Calculated properties

Q: What does r2SCAN give for AgZr2ScN (No. 123)?
A: The average partial charge on scandium by Bader partitioning is 1.50 e, the average partial charge on zirconium by Bader partitioning is 1.39 e, the average partial charge on silver by Bader partitioning is -2.17 e and the average partial charge on nitrogen by Bader partitioning is -2.10 e.

Task: estimate the r2SCAN result for SnZr5 (No. 189).
Answer: ωp 2.56 eV, RMS Fermi velocity 2.29 ×10⁵ m/s, ρ0 × λ 18.8 ×10⁻¹⁶ Ω m², minimum plasma frequency 2.14 eV, maximum plasma frequency 3.24 eV and ρλ along the most favorable axis 12.1 ×10⁻¹⁶ Ω m²

Q: What does r2SCAN give for Ir3NpCs2O12 (No. 166)?
A: The average partial charge on cesium by Bader partitioning is 0.92 e, the average partial charge on neptunium by Bader partitioning is 2.81 e, the average partial charge on iridium by Bader partitioning is 2.22 e and the average partial charge on oxygen by Bader partitioning is -0.94 e.

Q: What does HSE06 give for Ca(SCN)2·2H2O (No. 62)?
A: The calculated minimum direct energy gap is 5.20 eV and the calculated energy gap including spin-orbit interaction is 5.20 eV.

Task: estimate the r2SCAN result for Ag7Pd2Ca3 (No. 166).
Answer: 450 nm reflectance 51 %, 550 nm reflectance 55 %, 633 nm reflectance 70 % and 650 nm reflectance 73 %

Task: estimate the r2SCAN result for In2ZnMgF6 (No. 225).
Answer: electron effective mass m* 0.45 m_e

Task: estimate the r2SCAN+U result for PdNiMgF6 (No. 102).
Answer: valence-band hole effective mass within the ab plane 2.1 m_e

When Zn2SiO4 (willemite, R-3) is measured, the band gap is 5.4 eV.
Task: estimate the HSE06 result for zinc orthosilicate (Zn2SiO4) (No. 61).
Answer: calculated band-gap energy 4.65 eV

Q: What does r2SCAN give for OsLaGeSi (No. 11)?
A: The ωp is 3.28 eV, the RMS Fermi velocity is 4.67 ×10⁵ m/s, the ρ0 × λ is 23.4 ×10⁻¹⁶ Ω m², the minimum plasma frequency is 2.67 eV, the maximum plasma frequency is 3.75 eV and the ρλ along the most favorable axis is 19.8 ×10⁻¹⁶ Ω m².

Task: estimate the r2SCAN result for ZnTa3 (No. 123).
Answer: density of states at the Fermi level 0.78 per eV per atom

Task: estimate the r2SCAN result for IrWTi4 (No. 164).
Answer: bulk modulus 180 GPa

Task: estimate the r2SCAN+rVV10 result for ZrSrAs2 (No. 166).
Answer: wavelength of the dip in reflectivity 450 nm and R_min at the reflectivity dip 25 %

Q: What does r2SCAN give for V2BaTeO8 (No. 14)?
A: The stiffness coefficient c46 is -1.6 GPa.

Q: What does r2SCAN+U give for Pu3HgCs2O12 (No. 2)?
A: The avg. Bader vol. (Cs) is 38.6 Å^3, the avg. Bader vol. (Hg) is 20.1 Å^3, the avg. Bader vol. (Pu) is 13.6 Å^3 and the avg. Bader vol. (O) is 15.8 Å^3.

Q: What does r2SCAN+rVV10 give for CrNpSe4 (P2/m)?
A: The density-of-states mass md* for holes is 8.3 m_e, the Nv at 300 K is 6e+20 cm⁻³ and the splitting between the top valence band and the next same-spin band is 0.17 eV.

Task: estimate the r2SCAN+rVV10 result for Th2CeRb3Se6 (No. 12).
Answer: m(Ce) 1.15 μ_B and m(Th) 0.09 μ_B

Q: What does r2SCAN give for GaTiZr2 (No. 123)?
A: The density of states at the Fermi level is 0.43 per eV per atom.

Q: What does r2SCAN give for AlAg2La8 (No. 12)?
A: The electron occupation of the 3p subshell per aluminum atom is 2.1 and the mean energy of the filled aluminum 3p states measured from the Fermi level is -1.26 eV.

Q: What does HSE06 give for Mo6ThS8 (No. 148)?
A: The calculated band-gap energy is 1.40 eV.

Task: estimate the r2SCAN+rVV10 result for NaK5Br6 (No. 12).
Answer: electron density-of-states effective mass 0.38 m_e, effective density of states at the conduction band edge at 300 K 5.8e+18 cm⁻³, energy separation between the two lowest conduction bands 1.89 eV, mh 3.1 m_e, density-of-states mass md* for holes 4.7 m_e and Nv at 300 K 2.5e+20 cm⁻³

Task: estimate the r2SCAN result for UK2GeO6 (No. 84).
Answer: bulk modulus 64 GPa

Task: estimate the r2SCAN+U+rVV10 result for CuRb2Br4 (No. 123).
Answer: avg. Bader vol. (Rb) 27.7 Å^3, avg. Bader vol. (Cu) 17.6 Å^3 and avg. Bader vol. (Br) 39.6 Å^3

Q: What does r2SCAN+rVV10 give for Ba3SbO (No. 221)?
A: The absorption cross section per unit volume of a small sphere in water from 400 to 700 nm is 9.2 μm²/μm³ and the absorption cross section per unit volume of a small sphere in water from 700 to 1350 nm is 23 μm²/μm³.

Q: What does r2SCAN + SOC give for protonated hexatitanate (Ti6O11(OH)2) (No. 12)?
A: The valence-band spin splitting is 0.00 meV, the linear-in-k valence-band spin-splitting parameter is 0.00 eV Å, the SOC-induced conduction-band spin splitting is 0.00 meV and the conduction-band spin-splitting coefficient α is 0.00 eV Å.

Task: estimate the r2SCAN+rVV10 result for AuYSrTe3 (No. 11).
Answer: centroid of the occupied Te 5p PDOS (E_VBM = 0) -2.60 eV

Task: estimate the r2SCAN result for GaPd2Tb (No. 62).
Answer: 450 nm reflectance 50 %, 550 nm reflectance 51 %, 633 nm reflectance 55 % and 650 nm reflectance 55 %

Task: estimate the r2SCAN result for Ho5ErN6 (C2/m).
Answer: mh* along b 0.47 m_e and effective hole mass at right angles to that direction 0.46 m_e

Q: What does r2SCAN give for KNaThF6 (P-3)?
A: The avg. Bader vol. (K) is 18.6 Å^3, the avg. Bader vol. (Na) is 8.9 Å^3, the avg. Bader vol. (Th) is 16.0 Å^3 and the avg. Bader vol. (F) is 15.0 Å^3.

Q: What does r2SCAN give for CdInIO6 (P-31c)?
A: The electron density-of-states effective mass is 0.29 m_e, the effective density of states at the conduction band edge at 300 K is 3.8e+18 cm⁻³, the energy separation between the two lowest conduction bands is 1.74 eV, the mh is 3.5 m_e, the density-of-states mass md* for holes is 7.4 m_e and the Nv at 300 K is 5e+20 cm⁻³.

Task: estimate the r2SCAN result for Ca2Al3O8H3 (No. 64).
Answer: NN O–H separation 0.96 angstrom, NN Al–O separation 1.74 angstrom and NN Ca–O separation 2.29 angstrom

Task: estimate the r2SCAN result for Mg5PdAg6 (Immm).
Answer: L* value 85, a* value 9, CIE b* -3 and C*ab 10

Task: estimate the r2SCAN result for Al2InTi3 (No. 123).
Answer: avg. Bader vol. (Ti) 13.4 Å^3, avg. Bader vol. (In) 23.4 Å^3 and avg. Bader vol. (Al) 19.2 Å^3